* MnP-type PtGe in Pnma: rSCAN DOS within ~0.2 eV of E$_F$ 0.245 states/eV per atom
* VPt$_2$, slab cut parallel to the (001) plane, about 13 Å thick, with Ni for the outermost Pt: rev-vdW-DF2 DOS within ~0.2 eV of E$_F$ 1.289 states/eV per atom, spin polarization near the Fermi level 0.74 %, highest spin moment of any atom 0.233 Bohr magnetons